crystal & system & theory & remark & result \\
\hline
hydroxylated (0001) surface of α-Al$_{2}$O$_{3}$ with a bridging OH density of 15.3 nm⁻² & surface O atom (bonded to H and 2 Al, and to Al of the adsorbate; 0.1 Å above the adsorbate-free surface's top heavy atom) beside the adsorbed product of the step O-H* + O-AlBr2* → (O)2AlBr* + HBr (earlier: AlBr3 monomer binds at O-H and loses Br as HBr), surface concentration Γ = 0.73 nm⁻² & PBEsol ΔSCF on r2SCAN+rVV10 geometries & its lab check passed, but had no case like this; the product may have lower forms & E$_{B}$(O 1s) (adsorbate-free surface E$_{vac}$ = 0, calibrated to one experimental line) 536.99 eV; O 1s BE shift from the substrate signal 2.65 eV \\
amorphous HfO$_{2}$ surface at a coverage of 6.7 OH per nm² & surface O atom (bonded to Hf, and to Hf of the adsorbate; level with the adsorbate-free surface's top heavy atom) beside the adsorbed product of the step O-Hf(C5H5)(NMe2)2* + H2O → O-Hf(C5H5)(NMe2)(OH)* + HNMe2 (earlier: HfCp(NMe2)3 binds at O-H and loses NMe2 as HNMe2), surface concentration Γ = 0.84 nm⁻² & HSE06 ΔSCF on r2SCAN+rVV10 geometries & its lab check passed, but had no case like this; one small patch, and a learned potential made the glass; the product may have lower forms & E$_{B}$(O 1s) (adsorbate-free surface E$_{vac}$ = 0, calibrated to one experimental line) 534.10 eV; O 1s BE shift from the substrate signal -0.25 eV \\
hydroxylated monoclinic ZrO$_{2}$(001) surface (7.5 bridging OH/nm²) & surface O atom (bonded to 2 Zr, and to Al of the adsorbate; 0.2 Å below the adsorbate-free surface's top heavy atom) beside the adsorbed product of the step O-H* + AlMe2Cl → O-AlMeCl* + CH4, surface concentration Γ = 0.93 nm⁻² & r2SCAN ΔSCF on r2SCAN+rVV10 geometries & its lab check passed, but had no case like this; the product may have lower forms & E$_{B}$(O 1s) (adsorbate-free surface E$_{vac}$ = 0, calibrated to one experimental line) 535.46 eV; O 1s BE shift from the substrate signal 0.44 eV; initial-state contribution to the O 1s core-level shift relative to the substrate peak 0.00 eV; O 1s XPS shift due to final-state effects, measured from the substrate's own peak 0.44 eV \\
silanol-terminated SiO$_{2}$ (α-cristobalite, (101) face) with 4.9 single ≡Si–OH sites per nm² & surface O atom (bonded to H and Si, and to Hf of the adsorbate; donating an H bond to O; level with the adsorbate-free surface's top heavy atom) beside the adsorbed product of the step O-HfCl3* + H → O-HfCl2* + HCl (earlier: HfCl4 binds at O-H and loses Cl as HCl), surface concentration Γ = 0.61 nm⁻² & PBEsol ΔSCF on r2SCAN+rVV10 geometries & its lab check passed, but had no case like this; the product may have lower forms & E$_{B}$(O 1s) (adsorbate-free surface E$_{vac}$ = 0, calibrated to one experimental line) 539.29 eV; O 1s BE shift from the substrate signal 1.35 eV \\
bare Ti(0001) & O atom (in C4MoO4; bonded to C, and to 3 Ti of the surface; one of 3 alike) of reacted Mo(CO)6 (split into C4MoO4 (on Ti), C (on Ti), O (on Ti) and CO (on Ti)), coverage 0.84 per nm² & r2SCAN ΔSCF on r2SCAN+rVV10 geometries & its lab check passed, but had no case like this; other products may be lower & E$_{B}$(O 1s) (E$_{F}$ = 0, calibrated to one experimental line) 532.10 eV \\
OH-terminated bixbyite In$_{2}$O$_{3}$(111) with a bridging OH density of 3.4 nm⁻² & surface O atom (bonded to 3 In, and to Ga of the adsorbate; 0.4 Å below the adsorbate-free surface's top heavy atom) beside the adsorbed product of the step O-GaEt2* + H2O → O-GaEt(OH)* + C2H6 (earlier: GaEt3 binds at O-H and loses Et as C2H6), surface concentration Γ = 0.56 nm⁻² & HSE06 ΔSCF on r2SCAN+rVV10 geometries & its lab check passed, but had no case like this; the product may have lower forms & E$_{B}$(O 1s) (adsorbate-free surface E$_{vac}$ = 0, calibrated to one experimental line) 534.31 eV; O 1s BE shift from the substrate signal 0.49 eV \\
clean wurtzite ZnO(10$\bar{1}$0) & surface O atom (bonded to 3 Zn, and to B of the adsorbate; 0.1 Å above the adsorbate-free surface's top heavy atom) beside reacted BCl3 (split into BCl2 (on O and Zn) and Cl (on Zn)), surface concentration Γ = 0.75 nm⁻² & r2SCAN ΔSCF on r2SCAN+rVV10 geometries & its lab check passed, but had no case like this; other products may be lower & E$_{B}$(O 1s) (adsorbate-free surface E$_{vac}$ = 0, calibrated to one experimental line) 537.50 eV; O 1s BE shift from the substrate signal 2.04 eV; initial-state contribution to the O 1s core-level shift relative to the substrate peak 1.28 eV; O 1s XPS shift due to final-state effects, measured from the substrate's own peak 0.76 eV \\
amorphous Ta$_{2}$O$_{5}$ surface at a coverage of 4.7 OH per nm² & surface O atom (bonded to Ta, and to Zr of the adsorbate; accepting an H bond from O; 1.2 Å below the adsorbate-free surface's top heavy atom) beside the adsorbed product of the step O-H* + Zr(NMe2)4 → O-Zr(NMe2)3* + HNMe2, surface concentration Γ = 0.79 nm⁻² & PBEsol ΔSCF on r2SCAN+rVV10 geometries & its lab check passed, but had no case like this; one small patch, and a learned potential made the glass; the surface is metastable, as it has a lower form; the product may have lower forms & E$_{B}$(O 1s) (adsorbate-free surface E$_{vac}$ = 0, calibrated to one experimental line) 534.74 eV; O 1s BE shift from the substrate signal -0.60 eV \\
(2×2)-O_fcc/Ir(111) at θ_O = 0.25 & surface O atom (bonded to Ir, and to Ti of the adsorbate; 0.8 Å above the adsorbate-free surface's top heavy atom) beside reacted TiI4 (split into I3Ti (on Ir and O) and I (on Ir)), surface concentration Γ = 0.98 nm⁻² & RPBE ΔSCF on r2SCAN+rVV10 geometries & its lab check passed, but had no case like this; other products may be lower & E$_{B}$(O 1s) (E$_{F}$ = 0, calibrated to one experimental line) 529.61 eV \\
pristine rutile TiO$_{2}$(110) & O atom (in OH; bonded to H, and to Ti of the surface) of the adsorbed product of the step H2O → OH* + H* (H2O dissociates at a bond to H), surface concentration Γ = 0.87 nm⁻² & HSE06 ΔSCF on r2SCAN+rVV10 geometries & the product may have lower forms & E$_{B}$(O 1s) (adsorbate-free surface E$_{vac}$ = 0, calibrated to one experimental line) 537.11 eV; O 1s BE shift from the substrate signal 0.97 eV \\